Task: estimate the DFT-PBE result for wilkmanite (Ni3Se4) [No. 12] (+3% (010) biaxial strain).
Answer: maximum first-shell bond length around nickel 2.750 Å and strain component in the direction normal to (010) -2.573 %

Q: What does DFT-r2SCAN give for Ni8GeSi7 [No. 6] (+1.5% (100) biaxial strain)?
A: The maximum first-shell bond length around nickel is 2.831 Å and the strain component in the direction normal to (100) is -1.553 %.

Task: estimate the DFT-PBE result for Co3Ni5B4 [No. 38] (at a pressure of 8 GPa).
Answer: maximum first-shell bond length around nickel 2.680 Å and change in cell volume -2.884 %

Q: What does DFT-PBE give for PdNiGeSi [No. 26] (+2% (001) biaxial strain)?
A: The maximum first-shell bond length around nickel is 2.463 Å and the strain component in the direction normal to (001) is -2.299 %.

Q: What does DFT-r2SCAN give for NbNi3 [Pmmn] (+1.2% biaxial strain in the (010) plane)?
A: The maximum first-shell bond length around nickel is 2.706 Å and the strain component in the direction normal to (010) is -0.877 %.

Task: estimate the DFT-PBE result for PdNi3Ge4 [No. 6] (at a pressure of 1.5 GPa).
Answer: maximum first-shell bond length around nickel 2.875 Å and change in cell volume -1.120 %

Q: What does DFT-PBEsol give for PtNiSi2 [No. 26]?
A: The maximum first-shell bond length around nickel is 2.779 Å.

Q: What does DFT-PBEsol give for Ni3AgAl4 [Cmmm] (-1.5% biaxial strain in the (001) plane)?
A: The maximum first-shell bond length around nickel is 3.033 Å and the strain component in the direction normal to (001) is 2.162 %.

Task: estimate the DFT-PBEsol result for Fe3NiB4 [No. 44] (uniaxial strain ∥ [001]: -1%).
Answer: maximum first-shell bond length around nickel 2.142 Å and average Poisson strain 0.301 %

Q: What does DFT-PBEsol give for AgCu4NiSn2 [No. 38] (+1% (100) biaxial strain)?
A: The maximum first-shell bond length around nickel is 2.912 Å and the strain component in the direction normal to (100) is -1.031 %.

Task: estimate the DFT-PBE result for CoNi4Si10 [No. 71] (uniaxial strain ∥ [001]: +1%).
Answer: maximum first-shell bond length around nickel 2.376 Å and average Poisson strain -0.326 %

Task: estimate the DFT-r2SCAN result for CoPtNi2Si4 [No. 6] (uniaxial strain ∥ [001]: -1%).
Answer: maximum first-shell bond length around nickel 2.765 Å and average Poisson strain 0.313 %

Task: estimate the DFT-PBE result for ZrNiSi2 [No. 31] (uniaxial strain ∥ [001]: +1.5%).
Answer: maximum first-shell bond length around nickel 2.723 Å and average Poisson strain -0.414 %

Task: estimate the DFT-PBE result for FeCoPtNi [No. 47] (-0.75% (001) biaxial strain).
Answer: maximum first-shell bond length around nickel 2.615 Å and strain component in the direction normal to (001) 0.700 %